We ran LDA on CaMgAu2 (R-3m) and found that its average DOS within approximately ±0.2 eV of the Fermi level is 0.461 states/eV per atom and its mean Fermi velocity ⟨v_F⟩ is 7.485 10⁵ m/s.
When a neutral Co monovacancy (site 1 of 3) in Co5 Ta1 Ti6 (Immm, orthorhombic) (24-atom cell, from the pure elements) is calculated with PET-OMat-S (machine-learned potential), the E_form is 1.69 eV.
We ran r²SCAN on Al7 Ca1 Cu4 Pb1 (C2, monoclinic) (close pair) and found that its average DOS within approximately ±0.4 eV of the Fermi level is 0.250 states/eV per atom and its pair binding energy (negative = bound) is 0.021 eV.
We ran WC on a neutral Si monovacancy in Ni3 Si2 Zn1 (P6/mmm, hexagonal) (36-atom cell) and found that its average DOS within approximately ±0.4 eV of the Fermi level is 0.447 states/eV per atom.
When As1 Mg1 P1 Si1 (I2_12_12_1, orthorhombic) is calculated with GLLB-SC, the hole eff. mass (directional harmonic avg.) is 0.354 mₑ.
When a (110) film of Ca2Pd3 (about 9 Å thick, with La for the outermost Ca) is calculated with HSE06, the calculated band-gap energy is 0.00 eV.
We ran TASK on the (110) facet of Al1 Ir1 Ru1 Ti1 (F-43m, cubic) (12.8 Å film) and found that its WF is 4.22 eV.
When Cu1 Ni8 (I4/mmm, tetragonal) is calculated with SOGGA, the average DOS within approximately ±0.4 eV of the Fermi level is 1.526 states/eV per atom, the degree of spin polarisation around E_F is -62.01 % and the largest local magnetic moment (spin contribution) is 0.590 Bohr magnetons.